Simulation summary

| crystal | space group | case | theory | remark | result |
|---|---|---|---|---|---|
| OH-terminated amorphous Al2O3 (7.2 OH nm⁻²) | - | reaction [C2H3O2]* + MoOCl4 → Cl* + [C2H3O2]MoOCl3* at a full inhibitor layer of acetic acid (bound by AcOH + OH* → C2H3O2* + H2O; 5.4 per nm²), less one molecule per cell,, simulation cell cross-section 1.11 nm² | optB88-vdW//r2SCAN+rVV10 | not checked against measurements; one patch of a glass that a learned potential made; the reference layer relaxed to a lower form; the slab has a lower form | TS energy relative to separated reactants 0.97 eV; surface reaction barrier starting from the adsorbed state 1.97 eV; reaction energy with the products still adsorbed, referenced to the separated reactants -0.10 eV |
| the reaction BHCl* → BH* + Cl* on Rh(211) | - | - | harmonic transition-state theory on RPBE//rev-vdW-DF2 | - | log10 of the forward rate coefficient in s⁻¹ at 200 °C 10.3; log10 of the forward rate coefficient in s⁻¹ at 300 °C 10.7; log10 of the forward rate coefficient in s⁻¹ at 400 °C 11.0; log10(k_rev/s⁻¹) at 300 °C, per site at unit coverages 2.9 |
| RhGe | Pnma, no. 62 | structure optimized with r2SCAN, axes chosen so that c > a > b | HSE06 + Boltzmann transport with a constant mean free path | not checked against measurements | transverse orbital magnetoresistance Δρ/ρ at Bλ = 100 T nm (averaged over three axes) 1.4 %; transverse orbital magnetoresistance Δρ/ρ at Bλ = 1000 T nm (averaged over three axes) 38 %; three-axis-averaged longitudinal orbital magnetoresistance at Bλ = 100 T·nm 1.1 %; three-axis-averaged longitudinal orbital magnetoresistance at Bλ = 1000 T·nm 32 % |
| Y2CuGe6 | Amm2 | r2SCAN structure, axes b < a < c | r2SCAN | - | areal ballistic conductance for transport normal to the (111) plane 0.315 ×10¹⁵ S/m² |